Simulation summary

At the r²SCAN+rVV10 level, a surface O atom (bonded to 2 Hf, and to Mg of the adsorbate; level with the adsorbate-free surface's top heavy atom) beside intact adsorbed MgCp2 on pristine monoclinic HfO2(-111) (adsorbate coverage of 0.76 per nm²) (remark: partly dissociated, with a bond stretched by over 18%) shows a shortest O–Hf bond of 2.05 Å, a longest O–Hf bond of 2.07 Å and an O–Mg bond length to the adsorbate of 1.92 Å.